DFT results

| formula | space group | functional | result |
|---|---|---|---|
| Au2Cu4Pd3 | C2/m | r2SCAN | mean Bader basin volume (Pd) 15.4 Å³; mean Bader basin volume (Cu) 11.1 Å³; mean Bader basin volume (Au) 17.7 Å³ |
| SnTi3C | Cmcm | r2SCAN | mean Bader basin volume (Ti) 11.4 Å³; mean Bader basin volume (Sn) 28.7 Å³; mean Bader basin volume (C) 14.1 Å³ |
| Ca3BaGe2 | Pmc21 | r2SCAN | mean Bader basin volume (Ba) 31.0 Å³; mean Bader basin volume (Ca) 17.0 Å³; mean Bader basin volume (Ge) 51.5 Å³ |
| FeTiC | P-62m | r2SCAN | mean Bader basin volume (Ti) 8.2 Å³; mean Bader basin volume (Fe) 10.1 Å³; mean Bader basin volume (C) 10.4 Å³ |
| Au6SrBa2 | P6/mmm | r2SCAN | mean Bader basin volume (Ba) 25.7 Å³; mean Bader basin volume (Sr) 19.9 Å³; mean Bader basin volume (Au) 29.3 Å³ |
| NaCs3Te2 | Ibam | r²SCAN+rVV10 | mean Bader basin volume (Cs) 43.0 Å³; mean Bader basin volume (Na) 11.2 Å³; mean Bader basin volume (Te) 66.4 Å³ |
| BaKPSe4 | Pnma | r²SCAN+rVV10 | mean Bader basin volume (K) 23.2 Å³; mean Bader basin volume (Ba) 27.0 Å³; mean Bader basin volume (P) 14.3 Å³; mean Bader basin volume (Se) 37.2 Å³ |
| C14H14N8S4 | P21/c | r²SCAN+rVV10 | mean Bader basin volume (C) 9.3 Å³; mean Bader basin volume (H) 4.7 Å³; mean Bader basin volume (N) 14.5 Å³; mean Bader basin volume (S) 29.5 Å³ |
| Ga11ZnFe4 | P2/m | r2SCAN | mean Bader basin volume (Fe) 13.1 Å³; mean Bader basin volume (Zn) 15.1 Å³; mean Bader basin volume (Ga) 16.6 Å³ |
| Pt3RhY2Ge4 | P-4m2 | r2SCAN | mean Bader basin volume (Y) 15.4 Å³; mean Bader basin volume (Rh) 18.6 Å³; mean Bader basin volume (Pt) 23.2 Å³; mean Bader basin volume (Ge) 15.4 Å³ |
| C6H6ClN (chloroaniline) | Pnma | r²SCAN+rVV10 | mean Bader basin volume (C) 10.2 Å³; mean Bader basin volume (H) 5.4 Å³; mean Bader basin volume (N) 16.3 Å³; mean Bader basin volume (Cl) 26.6 Å³ |
| Fe3Zr2Si4 | Cmce | r2SCAN | mean Bader basin volume (Zr) 13.3 Å³; mean Bader basin volume (Fe) 12.7 Å³; mean Bader basin volume (Si) 15.0 Å³ |